Simulation summary

At the DFT-r2SCAN level, NiSn4 (I4/mmm) ((001) in-plane biaxial strain of +2.4%, no out-of-plane cell relaxation) shows a mean distance to the closest neighbouring atom of 2.737 Å, a d_min(Sn–first shell) of 2.737 Å and a longest center-to-vertex distance in the Sn coordination polyhedron of 3.175 Å. At the DFT-r2SCAN level, Rb2NaGaI4 (P2/m) (cell parameters taken from K2NaGaI4) shows a mean distance to the closest neighbouring atom of 3.330 Å and a mean bond length between the Rb site and its 6 nearest neighbours of 3.570 Å. According to DFT-r2SCAN, Ca2Os2Ge2C (C2/m) (on the lattice of Ca2Fe2Ge2C) has a mean distance to the closest neighbouring atom of 2.234 Å and a mean first-shell distance ⟨R⟩ for the Os site of 1.845 Å. At the DFT-r2SCAN level, AgNiZn2 (P4/mmm) (cell parameters taken from RhNiZn2) shows a mean distance to the closest neighbouring atom of 2.534 Å and a mean bond length between the Ag site and its 8 nearest neighbours of 2.534 Å. According to DFT-r2SCAN, ZrNbW2Ge2 (P4mm) (cell parameters taken from ZrNbV2Ge2) has a mean distance to the closest neighbouring atom of 2.624 Å and a mean bond length between the W site and its 8 nearest neighbours of 2.633 Å. According to DFT-r2SCAN, Na2HfAs2 (P-3m1) (cell parameters taken from Na2ThAs2) has a mean distance to the closest neighbouring atom of 2.913 Å and a mean bond length between the Hf site and its 6 nearest neighbours of 2.911 Å. According to DFT-r2SCAN, beta-strontium bromide (Fm-3m) has a mean distance to the closest neighbouring atom of 3.209 Å, a lattice parameter along the a axis of 7.410 Å and a mean bond length between the Sr site and its 8 nearest neighbours of 3.209 Å. At the DFT-PBEsol level, Ta3W2N5 (P-6m2) (cell parameters taken from Ta3Nb2N5) shows a mean distance to the closest neighbouring atom of 2.214 Å and a mean bond length between the W site and its 6 nearest neighbours of 2.204 Å.